Simulation summary

amorphous HfO2 with 6.7 OH per nm², reaction [C7H5O2]* + HfCl4 → Cl* + [C7H5O2]HfCl3* at a full inhibitor layer of benzoic acid (bound by PhCOOH + OH* → C7H5O2* + H2O; 5.0 per nm²), less one molecule per cell,, 1.19 nm² cell
functional: optB88-vdW//r2SCAN+rVV10
remark: not checked against measurements; an unconfirmed saddle; one patch of a glass that a learned potential made
transition-state energy (relative to the separated reactants): -0.11 eV
activation barrier (from the adsorbed state): 0.56 eV

TiN(111), with a full layer of NH in the places of the next N, reaction N-H* + MoOCl4 → N-MoOCl3* + HCl, 0.93 nm² cell
functional: RPBE//r2SCAN+rVV10
remark: not checked against measurements
reaction energy (from the separated reactants to the separated products): 0.26 eV
reaction energy (from the separated reactants to the separated products, with the surface annealed): -0.17 eV

amorphous SiO2 with 4.1 OH/nm², reaction O-H* + Ni(dmap)2 → O-Ni(dmap)* + Hdmap (Ni(dmap)2 = bis(1-dimethylamino-2-propoxo)nickel), 1.45 nm² cell
functional: rev-vdW-DF2//r2SCAN+rVV10
remark: not checked against measurements; one patch of a glass that a learned potential made; the slab has a lower form
reaction energy (from the separated reactants to the adsorbed products): -1.03 eV
reaction energy (from the separated reactants to the separated products): 0.06 eV
desorption energy of the gaseous product: 1.09 eV